Simulation summary

tetragonal Cs2SnBr4I2 (I4/mmm), neutral Sn monovacancy, 36-atom cell, from the pure elements by r2SCAN+D3(BJ)+SOC (remark: doubtful: it includes the strain energy of another functional's geometry) → E_form 4.05 eV
orthorhombic Hf5Ru6Sn (Immm), neutral Hf monovacancy (site 3 of 3), 24-atom cell, from the pure elements by r2SCAN → E_form 5.30 eV
rhombohedral InGa5Sb6 (R3), neutral Ga monovacancy (site 2 of 3), 24-atom cell, from the pure elements by optB88-vdW (remark: doubtful: it includes the strain energy of another functional's geometry) → E_form 1.30 eV
tetragonal cadmium tin diarsenide (CdSnAs2) (P-4m2), neutral As on the Sn site, 32-atom cell, from the pure elements by HSE06 (remark: doubtful: it includes the strain energy of another functional's geometry) → E_form 1.35 eV
trigonal Cd2Zn2SSe3 (P3m1), neutral interstitial H, 32-atom cell, from the pure elements by PBEsol → E_form 1.92 eV
tetragonal Sr2AgCu3P4 (P-4m2), neutral Cu monovacancy (5-fold site), 30-atom cell, from the pure elements by LDA (remark: doubtful: it includes the strain energy of another functional's geometry) → E_form 1.25 eV
Mg2FeGa3 (P63/mmc), neutral Mg-on-Ga antisite, 36-atom cell, from the pure elements by HSE06 (remark: doubtful: it includes the strain energy of another functional's geometry) → E_form 0.67 eV
monoclinic Pb7Se3Te4 (Cm), neutral interstitial H, 42-atom cell, from the pure elements by MACE-MPA-0 (machine-learned potential) → E_form 0.84 eV
monoclinic K2NaGaI4 (P2/m), neutral Na on the K site (site 1 of 2), 32-atom cell, from the pure elements by r2SCAN-L (remark: doubtful: it includes the strain energy of another functional's geometry) → E_form 0.49 eV
Si13C (Imm2), neutral Si vacancy (site 3 of 7), 28-atom cell, C-rich by HSE06 (remark: doubtful: it includes the strain energy of another functional's geometry) → E_form 4.46 eV
hexagonal Co7Ge2Si2 (P-6m2), neutral Co on the Si site, 33-atom cell, from the pure elements by PET-OMat-S (machine-learned potential) → E_form 1.89 eV
monoclinic Cd2HgSe2Te (Cm), neutral Hg on the Cd site (next to 2 Se and 2 Te), 36-atom cell, from the pure elements by LDA (remark: doubtful: it includes the strain energy of another functional's geometry) → E_form 0.54 eV
HfTi2Ni2Si3 (Pm), neutral Ni-on-Ti antisite (9-fold site), 32-atom cell, from the pure elements by PBEsol → E_form 0.81 eV
tetragonal ZrNi4P2 (P42/mnm), neutral Ni monovacancy, 28-atom cell, from the pure elements by r2SCAN+rVV10 → E_form 1.16 eV
tetragonal Mg12AuIn3 (P4/mmm), neutral In monovacancy (site 2 of 2), 32-atom cell, from the pure elements by r2SCAN+SOC (remark: doubtful) → E_form 1.41 eV
Mo2STe3 (P3m1), neutral Te vacancy (site 4 of 6), 36-atom cell, from the pure elements by r2SCAN+rVV10 → E_form 2.53 eV
cubic ScHfCo4 (F-43m), neutral Hf monovacancy, 24-atom cell, from the pure elements by HSE06 (remark: doubtful: it includes the strain energy of another functional's geometry) → E_form -9.76 eV
CaLaAuCu (F-43m), neutral La-on-Au antisite, 32-atom cell, from the pure elements by r2SCAN+SOC (remark: doubtful: it includes the strain energy of another functional's geometry) → E_form 3.10 eV
Mg2Cd4ZnSe7 (R3m), neutral Cd vacancy (site 2 of 4), 42-atom cell, from the pure elements by r2SCAN+D4 (remark: doubtful: it includes the strain energy of another functional's geometry) → E_form 4.03 eV
tetragonal MgMoRh2 (P4/mmm), neutral Rh on the Mo site, 32-atom cell, from the pure elements by r2SCAN → E_form 0.02 eV
HfSnSSe3, neutral Se vacancy (site 2 of 3) in a sheet, 24-atom cell, from the pure elements by r2SCAN → E_form 1.18 eV
rhombohedral BaSrPdAl (R3m), neutral Pd monovacancy, 28-atom cell, from the pure elements by PBEsol → E_form 2.20 eV
α-CTa2 (P-3m1), neutral C vacancy, 27-atom cell, Ta-rich by PBEsol → E_form 1.16 eV
hexagonal strontium oxide chloride (Sr4OCl6) (P63mc), neutral Cl monovacancy (4-fold site), 44-atom cell, from the pure elements by PET-OMat-S (machine-learned potential) → E_form 4.24 eV
tetragonal Ti2Pd9Ge (P4/mmm), neutral Ge monovacancy, 48-atom cell, from the pure elements by PBEsol → E_form 2.40 eV
rhombohedral BaCaSbBr (R-3m), neutral Br monovacancy, 32-atom cell, from the pure elements by SevenNet-0 (machine-learned potential) → E_form 2.78 eV
tetragonal Ti2WCu (P4/mmm), neutral Cu monovacancy, 32-atom cell, from the pure elements by r2SCAN → E_form 1.54 eV
Sr3Nb4O12 (Im-3), neutral Sr-on-Nb antisite, 38-atom cell, from the pure elements by r2SCAN+SOC (remark: doubtful: it includes the strain energy of another functional's geometry) → E_form 1.24 eV
cubic HfTaFe4 (F-43m), neutral Ta monovacancy, 24-atom cell, from the pure elements by mBEEF (remark: doubtful: it includes the strain energy of another functional's geometry) → E_form 2.68 eV
rhombohedral W3Mo3RuIr (R3), neutral Ru on the Ir site, 32-atom cell, from the pure elements by HSE06 (remark: doubtful: it includes the strain energy of another functional's geometry) → E_form 0.51 eV
hexagonal Ti5Rh3 (P63/mcm), neutral Rh monovacancy, 32-atom cell, Ti-rich by r2SCAN → E_form 1.60 eV
monoclinic YNi4Cu8 (C2/m), neutral Cu monovacancy (10-fold site), 26-atom cell, from the pure elements by OFR2 (remark: doubtful: it includes the strain energy of another functional's geometry) → E_form 1.36 eV